Computed values

Task: estimate the r2SCAN+rVV10 result for the band of the O-H stretch of weakly hydrogen-bonded OH bonded to Si (one mode per cell) at the reacting site before the step O-SiH2I* + H2O → O-SiH2(OH)* + HI (earlier: SiH2I2 binds at O-H and loses I as HI) on SiO2(101) (α-cristobalite, 4.9 single silanols/nm²) (lateral cell size 1.6 nm²) (remark: such values missed their lab check in r2SCAN+rVV10; rough for a hydrogen-bonded group).
Answer: ν_anh (Morse estimate) 3490 cm⁻¹

Q: What does r2SCAN+rVV10 give for the band of the symmetric N-H stretch of weakly hydrogen-bonded NH2 bonded to Hf and Si (the higher in wavenumber of 2 such; one mode per cell) at the reacting site after the step N-HfCl2(NH2)* + NH3 → N-HfCl(NH2)2* + HCl (earlier: HfCl4 binds at N-H and loses Cl as HCl, then NH3 replaces the grafted group's Cl with NH2, releasing HCl) on β-Si3N4(0001) with 6.0 NH2 and 6.0 NH per nm² (1.5 nm² cell) (remark: such values missed their lab check in r2SCAN+rVV10; the product may have lower forms; rough for a hydrogen-bonded group)?
A: The ν_anh (Morse estimate) is 3339 cm⁻¹.